First-principles data

Formula; Symmetry; Theory; Remark; Result
LiCuNpTe3; Pmma; r2SCAN+rVV10; -; magnetization M 0.0 μ_B/atom
rhombohedral Ag₂CoSn₃Se₈; No. 166; r2SCAN; -; "V_zz(Ag) 4.16 ×10²¹ V/m²; quadrupole asymmetry parameter for silver 0.00; V_zz(Co) -0.63 ×10²¹ V/m²; quadrupole asymmetry parameter for cobalt 0.00; absolute value of eQV_zz/h at the cobalt nucleus 6.36 MHz; highest Co NQR frequency 1.36 MHz"
Co2Sn3; P63/mmc; r2SCAN; -; "Im ε_inter at ħω = 0.5 eV 40; Im ε_inter at ħω = 0.75 eV 42; Im ε_inter at ħω = 1 eV 32; Im ε_inter at ħω = 1.25 eV 34; Im ε_inter at ħω = 1.5 eV 29; Im ε_inter at ħω = 2 eV 21"
CoMn3N4; I-42m; r2SCAN; -; average interband ε₂ between 800 and 2500 nm 29
FrBr2; I4/mmm; r2SCAN + spin-orbit coupling; -; r2SCAN+SOC band gap 2.05 eV
cubic V₆CoSn; No. 200; r2SCAN; -; "size of the spin moment per cobalt atom with spin-orbit interaction included 1.34 Bohr magnetons; net spin magnetic moment including spin–orbit interaction 0.00 μB per formula unit"
tetragonal La₂Rh₃IrSi₄; No. 115; r2SCAN; -; "La 5d PDOS at E_F (states/eV/La atom) 0.86; La 4f PDOS at E_F (states/eV/La atom) 0.10; Rh 4d PDOS at E_F (states/eV/Rh atom) 0.51; Ir 5d PDOS at E_F (states/eV/Ir atom) 0.33; Si 3p PDOS at E_F (states/eV/Si atom) 0.46"
orthorhombic Rb₂Np₂O₇; No. 74; HSE06; -; calculated E_g^dir 3.51 eV
monoclinic AmPO₄; No. 14; HSE06; -; calculated band gap 3.3 eV
monoclinic Ra₃TcO₆; No. 12; HSE06; -; calculated band gap 1.3 eV
tetragonal Cs₂EuBr₄; No. 139; r2SCAN+rVV10; -; "distance to the convex hull 41 meV/atom; cohesive energy per atom 3.56 eV atom⁻¹; ρ_calc 4.02 g/cm^3"
orthorhombic Y₃ScPd₂; No. 71; r2SCAN; -; "plasma energy ħω_p 2.90 eV; rms Fermi velocity ⟨v_F²⟩^(1/2) 2.51 ×10⁵ m/s; ρλ 16.2 ×10⁻¹⁶ Ω m²; minimum plasma frequency 1.79 eV; largest principal value of ω_p 3.43 eV; ρλ product along the best axis 12.3 ×10⁻¹⁶ Ω m²"
monoclinic SrHfTe₃; No. 12; r2SCAN+rVV10; -; "conduction-band effective mass along b 0.44 m₀; electron mass 11° off the [101] direction 0.45 m₀; electron mass 6° off the [101̄] direction 1.2 m₀"
tetragonal Ni₂PtZn; No. 139; r2SCAN; -; "Im ε_inter at ħω = 0.5 eV 76; Im ε_inter at ħω = 0.75 eV 52; Im ε_inter at ħω = 1 eV 40; Im ε_inter at ħω = 1.25 eV 39; Im ε_inter at ħω = 1.5 eV 36; Im ε_inter at ħω = 2 eV 22"
orthorhombic PdGa₃; No. 63; r2SCAN; -; "average QTAIM atomic volume of Pd 19.1 Å³; average QTAIM atomic volume of Ga 15.8 Å³"
Sr3Ni4Sn4; Immm; r2SCAN; -; "spectral extent of optical hyperbolicity 0.00 eV; average interband ε₂ between 800 and 2500 nm 28"
trigonal BaInAs; No. 156; r2SCAN+rVV10; -; average volume per atom 32 A^3/atom
monoclinic La₄CuNiO₈; No. 12; r2SCAN+U; -; average volume per atom 14 A^3/atom
AgIn5; P4/mmm; r2SCAN; -; "Ag 4d orbital occupancy per atom 9.8; mean energy of the filled silver 4d states measured from the Fermi level -5.24 eV; In 5s orbital occupancy per atom 1.3; mean energy of the filled indium 5s states measured from the Fermi level -4.66 eV; In 5p orbital occupancy per atom 1.8; mean energy of the filled indium 5p states measured from the Fermi level -3.64 eV"
tetragonal CrZrF₆; No. 139; r2SCAN+U shifted to the HSE06 gap; -; "refractive index in the long-wavelength limit 1.44; electronic part of the relative permittivity (ε_el) 2.06; index of refraction at 589 nm 1.45; static electronic birefringence 0.012; Δn(589 nm) 0.012; Abbe's number 51"
rhombohedral Ca₃Ta₄O₁₂F₂; No. 166; r2SCAN; -; "Ta 5d orbital occupancy per atom 2.3; centre of gravity of the occupied Ta 5d states with respect to the top of the valence band -3.83 eV; O 2p orbital occupancy per atom 5.0; centre of gravity of the occupied O 2p states with respect to the top of the valence band -2.40 eV; F 2p orbital occupancy per atom 5.8; centre of gravity of the occupied F 2p states with respect to the top of the valence band -3.75 eV"
rhombohedral Tl₂Zn₃RuF₁₂; No. 166; r2SCAN shifted to the HSE06 gap; -; "refractive index perpendicular to the c axis at 589 nm 1.65; refractive index at 589 nm for light polarized along c 1.67"
monoclinic RbNpGeO₅; No. 15; r2SCAN shifted to the HSE06 gap; -; "refractive index in the long-wavelength limit 1.87; electronic part of the relative permittivity (ε_el) 3.51; index of refraction at 589 nm 1.92; static electronic birefringence 0.086; Δn(589 nm) 0.091; Abbe's number 25"
B2 ScCd; Pm-3m; r2SCAN; metallic, and in good metals electrons carry most of the heat; "electronic thermal conductivity from the Wiedemann–Franz law at 300 K 40 W/m-K; Pugh's ratio B/G 2.00; longitudinal wave speed c_L 4.53 km s⁻¹; transverse elastic wave velocity v_t 2.48 km s⁻¹; average sound speed v_avg 2.76 km s⁻¹; θ_D 294 K; minimum lattice thermal conductivity κ_min 0.68 W/m-K"